Simulation summary

Sr2Pt3CdSb4 (space group P-4m2) / HISS+SOC / computed band gap 0.00 eV
tetragonal MnCoZn₂ (space group I4/mmm), pressure: 9 GPa / WC / net moment 1.04 μB per atom
monoclinic C₄H₉Cl₂F₃O₃PSSb (space group P2₁/c) / HISS+SOC / computed band gap 5.60 eV
monoclinic ZrSn₂S₄Se₂ (space group Cm) / TASK / hole mass (harmonic mean over directions) 0.498 m_e
tetragonal Ba₂ZrS₂Te₂ (space group I4/mmm), +3% [001] uniaxial strain / HSE / volume 32.3 Å³ per atom
La2PtAu (space group Pmc21) / PET-OMat-S (machine-learned potential) / lowest optical phonon at the zone centre (negative if imaginary) 48.15 cm⁻¹
hexagonal YSiGe (space group P6₃/mmc) / sX-LDA / computed band gap 0.00 eV
monoclinic ordered Ge₂.₅Si₂.₅C (space group Cm), uniaxially strained by +2.4% along [010], zero transverse strain / r²SCAN / density of states within about 0.4 eV of the Fermi level 0.099 states/eV per atom / energy relative to the unstrained cell 5.203 meV/atom / uniaxial stress, positive in tension 4.031 GPa
monoclinic Fe₂PtMn₂Ni₂ (space group C2/m) / GGA-PBEsol / density 10.53 g/cm³ / mean distance to the nearest neighbour 2.480 Å / lattice constant a 8.500 Å / lattice constant b 3.465 Å / lattice constant c 5.763 Å / β of the conventional cell 96.94 °
orthorhombic Lu₉ZnGa₂ (space group Cmmm) / r²SCAN / density of states within about 0.4 eV of the Fermi level 0.921 states/eV per atom / shear modulus (Hill average) 38.87 GPa / Young's modulus (Hill average) 95.17 GPa / Poisson's ratio (Hill average) 0.224 / longitudinal speed of sound in a polycrystal 3.346 km/s / transverse speed of sound in a polycrystal 1.995 km/s
tetragonal CaSc₂CSn (space group P4/mmm) / GGA-PBEsol / density of states within about 0.2 eV of the Fermi level 0.138 states/eV per atom
trigonal CrMo₂O₈ (space group P3̄m1) / r2SCAN+rVV10+SOC / net moment 0.18 μB per atom
orthorhombic Ga₆S₂OSe₆ (space group Imm2), at the lattice parameters of Al₆S₂OSe₆ / HSE / computed band gap 2.76 eV
monoclinic MgSn₂Se₃ (space group C2/c) / GGA-PBEsol / energy relative to the Immm order 1.067 meV/atom
monoclinic C₃HClTe₃ (space group P2₁/c), pressure: 4 GPa / HSE06+D3(BJ) / mean electron mass 0.66 electron masses
triclinic C₆H₁₁NO₅ (space group P1) / HSE06+D3(BJ) / computed smallest direct gap 6.765 eV
monoclinic Hf₃Si₃N₈ (space group C2), +0.5% (001) biaxial strain / r²SCAN / longest distance from Si to its first shell of neighbours 1.859 Å
monoclinic In₄CuO₇ (space group C2/m), pressure: 16 GPa / DFT-LDA / density of states within about 0.4 eV of the Fermi level 0.063 states/eV per atom
monoclinic Ba₃Sr₂PbO₆ (space group C2), at the lattice parameters of Ba₃Sr₂CaO₆ / HSE / computed band gap 3.36 eV
trigonal W₂TiMoS₈ (space group P3m1), +1.6% (0001) biaxial strain / r2SCAN+rVV10 / lattice constant a 3.260 Å / lattice constant c 24.55 Å / density 5.643 g/cm³ / mean distance to the nearest neighbour 2.424 Å / shortest distance from W to its first shell of neighbours 2.428 Å / longest distance from W to its first shell of neighbours 2.428 Å
fcc Ti / HSE / computed band gap 0.00 eV [expt.: Ti (hexagonal): band gap 0 eV (a metal, no gap)]
BeCd3S2Se2 (space group R3m) / evGW@r2SCAN / computed band gap 2.30 eV
hcp Cu / MACE-MPA-0 (machine-learned potential) / bulk modulus 130 GPa [expt.: Cu (Fm-3m): bulk modulus 140 GPa (cold-drawn)]
tetragonal Mn₇CuN₂ (space group P4/mmm) / PBEsol+DMFT / largest lasting moment of a d shell in the paramagnet 2.926 μB / largest instantaneous moment of a d shell 3.238 μB
tetragonal PbCd₄S₅ (space group I4/mmm) / HSE (remark: doubtful: it includes the strain energy of another functional's geometry) / energy of formation -0.56 eV per atom
cubic CoCuP (space group F4̄3m), at the lattice parameters of CoCuAs / optPBE-vdW (remark: doubtful) / bulk modulus 66 GPa
orthorhombic Ga₄NP₂Sb (space group Pmm2) / r²SCAN / density of states within about 0.2 eV of the Fermi level 0.126 states/eV per atom
ZrMo2S8 (space group P-3m1) / r²SCAN / computed band gap 0.72 eV
Sn2TiSe3Te3 (space group P3m1) / PBEsol+DMFT / computed band gap 0.00 eV
ScTiRu6B (space group I-4m2) / DFT-LDA / density of states within about 0.4 eV of the Fermi level 1.226 states/eV per atom
orthorhombic ordered Hf₀.₂₅Zr₀.₅Ti₀.₂₅N (space group Pmm2) / r²SCAN / volume 11.4 Å³ per atom
tetragonal BiOBr, -3% (001) biaxial strain / r2SCAN+D3(BJ) (remark: doubtful: two programs disagree under rev-vdW-DF2) / mean electron mass 0.37 electron masses